First-principles data

HSE06 predicts that Fe2O3 (Imma) has a maximum on-site magnetic moment of 4.01 Bohr magnetons, a saturation magnetization of 0.53 T and an energy advantage of parallel spin alignment over the best alternative arrangement of -269 meV per magnetic atom. Measurements on Fe2O3 (α, corundum, R-3c) find an ordered moment of 5 μB (for Fe). Measurements on Fe2O3 (γ, cubic spinel structure, Fd-3m) find a saturation magnetisation of 0.503 T (powder). r2SCAN+rVV10 gives PtN2O7 (Pc, no. 7) a maximum on-site magnetic moment of 0.56 Bohr magnetons, a saturation magnetization of 0.00 T and an energy advantage of parallel spin alignment over the best alternative arrangement of -20 meV per magnetic atom. r2SCAN gives W2ZnO5 (P3m1, no. 156) (remark: the magnetic order is undecided) a maximum on-site magnetic moment of 0.79 Bohr magnetons, a saturation magnetization of 0.03 T, an absolute spin polarisation at the Fermi level of 100 % and an energy advantage of parallel spin alignment over the best alternative arrangement of 0.0 meV per magnetic atom. r2SCAN+rVV10 predicts that ScFe2SbS5 (C2/m, no. 12) has a maximum on-site magnetic moment of 3.17 Bohr magnetons, a saturation magnetization of 0.00 T and an energy advantage of parallel spin alignment over the best alternative arrangement of -139 meV per magnetic atom. r2SCAN gives Ti3Si (I-4, no. 82) a maximum on-site magnetic moment of 0.40 Bohr magnetons, a saturation magnetization of 0.00 T, an absolute spin polarisation at the Fermi level of 0.00 % and an energy advantage of parallel spin alignment over the best alternative arrangement of -6 meV per magnetic atom. r2SCAN gives Al2Co2Mn2SrGe2 (I4mm, no. 107) a maximum on-site magnetic moment of 3.47 Bohr magnetons, a saturation magnetization of 0.00 T, an absolute spin polarisation at the Fermi level of 0.00 % and an energy advantage of parallel spin alignment over the best alternative arrangement of -51 meV per magnetic atom. r2SCAN gives Be6Pd4CoFe (P4/mmm, no. 123) a maximum on-site magnetic moment of 2.09 Bohr magnetons, a saturation magnetization of 0.00 T, an absolute spin polarisation at the Fermi level of 0.00 % and an energy advantage of parallel spin alignment over the best alternative arrangement of -13 meV per magnetic atom. r2SCAN predicts that Ca3O2 (P4/nmm, no. 129) (remark: the magnetic order is undecided) has a maximum on-site magnetic moment of 0.10 Bohr magnetons, a saturation magnetization of 0.01 T and an absolute spin polarisation at the Fermi level of 50 %. r2SCAN+rVV10 predicts that FeTe (I-4m2) (remark: the magnetic order is undecided) has a maximum on-site magnetic moment of 3.24 Bohr magnetons and a saturation magnetization of 0.00 T. In experiments on FeTe (P4/nmm), the ordered moment is 2 μB (for Fe). r2SCAN+U gives Hf2InFeO6 (Ibca, no. 73) (remark: the magnetic order is undecided) a maximum on-site magnetic moment of 3.43 Bohr magnetons, a saturation magnetization of 0.00 T, an absolute spin polarisation at the Fermi level of 0.00 % and an energy advantage of parallel spin alignment over the best alternative arrangement of -2 meV per magnetic atom. r2SCAN predicts that Ga2RuMn (Fm-3m, no. 225) has a maximum on-site magnetic moment of 3.55 Bohr magnetons, a saturation magnetization of 0.73 T, an absolute spin polarisation at the Fermi level of 20 % and an energy advantage of parallel spin alignment over the best alternative arrangement of 19.1 meV per magnetic atom. r2SCANh gives Mn2BaSbP (I4mm, no. 107) a maximum on-site magnetic moment of 4.11 Bohr magnetons and a saturation magnetization of 0.00 T. r2SCAN predicts that VPdSe4 (P-3m1, no. 164) (remark: the magnetic order is undecided) has a maximum on-site magnetic moment of 1.47 Bohr magnetons, a saturation magnetization of 0.11 T, an absolute spin polarisation at the Fermi level of 53 % and an energy advantage of parallel spin alignment over the best alternative arrangement of 0.0 meV per magnetic atom. r2SCAN gives Ni2Pd2Au (I4/mmm) a maximum on-site magnetic moment of 0.90 Bohr magnetons, a saturation magnetization of 0.34 T, an absolute spin polarisation at the Fermi level of 47 % and an energy advantage of parallel spin alignment over the best alternative arrangement of 5 meV per magnetic atom. r2SCAN+U gives CuO (P42/mmc, no. 131) a maximum on-site magnetic moment of 0.64 Bohr magnetons, a saturation magnetization of 0.00 T and an energy advantage of parallel spin alignment over the best alternative arrangement of -25 meV per magnetic atom. In experiments on CuO (C2/c), the ordered moment is 0.65 μB (for Cu). r2SCAN gives ZrTi2Si (P42/n) a maximum on-site magnetic moment of 0.73 Bohr magnetons, a saturation magnetization of 0.00 T, an absolute spin polarisation at the Fermi level of 0.00 % and an energy advantage of parallel spin alignment over the best alternative arrangement of -30 meV per magnetic atom. r2SCAN gives AgTi5Ca (C2/m, no. 12) a maximum on-site magnetic moment of 0.94 Bohr magnetons, a saturation magnetization of 0.00 T and an absolute spin polarisation at the Fermi level of 0.00 %. r2SCAN gives GaFe2RbCs2O6 (P21, no. 4) a maximum on-site magnetic moment of 3.57 Bohr magnetons, a saturation magnetization of 0.00 T and an energy advantage of parallel spin alignment over the best alternative arrangement of -437 meV per magnetic atom. r2SCAN+U gives TiNi3O5 (P-1, no. 2) a maximum on-site magnetic moment of 1.68 Bohr magnetons, a saturation magnetization of 0.00 T and an energy advantage of parallel spin alignment over the best alternative arrangement of -75 meV per magnetic atom. r2SCAN predicts that Ti5NiN (C2/m) (remark: the magnetic order is undecided) has a maximum on-site magnetic moment of 0.14 Bohr magnetons, a saturation magnetization of 0.10 T, an absolute spin polarisation at the Fermi level of 11 % and an energy advantage of parallel spin alignment over the best alternative arrangement of 3 meV per magnetic atom. r2SCAN+U predicts that Sc6FeCu5O13 (P-6m2, no. 187) has a maximum on-site magnetic moment of 3.76 Bohr magnetons, a saturation magnetization of 0.00 T and an energy advantage of parallel spin alignment over the best alternative arrangement of -259 meV per magnetic atom. r2SCAN predicts that SnMn8Ti11H8 (C2/m, no. 12) has a maximum on-site magnetic moment of 3.08 Bohr magnetons, a saturation magnetization of 0.41 T and an absolute spin polarisation at the Fermi level of 33 %. r2SCAN predicts that GaCuTi6 (P4/mmm, no. 123) has a maximum on-site magnetic moment of 0.66 Bohr magnetons, a saturation magnetization of 0.00 T, an absolute spin polarisation at the Fermi level of 0.00 % and an energy advantage of parallel spin alignment over the best alternative arrangement of -15 meV per magnetic atom. r2SCAN gives GeTcO4 (P21/c) a maximum on-site magnetic moment of 1.63 Bohr magnetons, a saturation magnetization of 0.00 T and an energy advantage of parallel spin alignment over the best alternative arrangement of -135 meV per magnetic atom. r2SCAN gives Be2Mn (Fd-3m, no. 227) a maximum on-site magnetic moment of 3.08 Bohr magnetons, a saturation magnetization of 0.00 T, an absolute spin polarisation at the Fermi level of 0.00 % and an energy advantage of parallel spin alignment over the best alternative arrangement of -200 meV per magnetic atom. r2SCAN predicts that VCrMn4Co6B6 (Pm) has a maximum on-site magnetic moment of 3.01 Bohr magnetons, a saturation magnetization of 1.38 T, an absolute spin polarisation at the Fermi level of 40 % and an energy advantage of parallel spin alignment over the best alternative arrangement of 17 meV per magnetic atom. r2SCAN+rVV10 predicts that PdCoSb2 (P-3m1, no. 164) has a maximum on-site magnetic moment of 0.52 Bohr magnetons, a saturation magnetization of 0.00 T, an absolute spin polarisation at the Fermi level of 0.00 % and an energy advantage of parallel spin alignment over the best alternative arrangement of -8 meV per magnetic atom. r2SCAN predicts that TiVNi4Zn2Sb4 (P-42m) has a maximum on-site magnetic moment of 1.78 Bohr magnetons, a saturation magnetization of 0.00 T, an absolute spin polarisation at the Fermi level of 0.00 % and an energy advantage of parallel spin alignment over the best alternative arrangement of -32 meV per magnetic atom. r2SCAN gives W2NiC2 (Pmm2) (remark: the magnetic order is undecided) a maximum on-site magnetic moment of 0.71 Bohr magnetons, a saturation magnetization of 0.07 T, an absolute spin polarisation at the Fermi level of 15 % and an energy advantage of parallel spin alignment over the best alternative arrangement of 0.0 meV per magnetic atom. r2SCAN predicts that CaCrC (P63/mmc) (remark: the magnetic order is undecided) has a maximum on-site magnetic moment of 1.72 Bohr magnetons, a saturation magnetization of 0.00 T, an absolute spin polarisation at the Fermi level of 0.00 % and an energy advantage of parallel spin alignment over the best alternative arrangement of 0.0 meV per magnetic atom. r2SCAN+rVV10 gives ScMn3P3 (P21/m) a maximum on-site magnetic moment of 3.96 Bohr magnetons, a saturation magnetization of 0.00 T, an absolute spin polarisation at the Fermi level of 0.00 % and an energy advantage of parallel spin alignment over the best alternative arrangement of -141 meV per magnetic atom. r2SCAN predicts that GaZn2Mn3 (P-3m1, no. 164) (remark: the magnetic order is undecided) has a maximum on-site magnetic moment of 3.76 Bohr magnetons, a saturation magnetization of 0.46 T, an absolute spin polarisation at the Fermi level of 19 % and an energy advantage of parallel spin alignment over the best alternative arrangement of -1 meV per magnetic atom.